First-principles data

According to SevenNet-0 (machine-learned potential), rhombohedral AlCo [R$\bar{3}$m] has a lowest zone-center optical phonon frequency (negative if imaginary) of 224.1 1/cm. At the DFT (PBEsol) level, orthorhombic Pt$_{2}$GaBi [Pmmn] shows a lowest zone-center optical phonon frequency (negative if imaginary) of 24.57 1/cm.